Crystal & System & Theory & Remark & Thermodynamic transition level ε(+4/+3) relative to the valence band maximum of amorphous Si$_3$N$_4$ [eV] \\
\hline
extra Si atom at an interstitial site near the SiO$_2$/Si$_3$N$_4$ interface & 6.6 Å from interface 2 on the amorphous Si$_3$N$_4$ side, 4 N neighbours at q = +4, 1 H, 2 N and 1 Si neighbours at q = -2 & r2SCAN & one site in one model; a metastable level in HSE06; the glass itself may hold the carrier; includes a wider rearrangement of the stack; its rebonding leaves an atom further out short of a bond; the defect moves or rebonds away from this site; not converged with the cell's size; the same calculation in HSE06 missed its lab check & 0.53 \\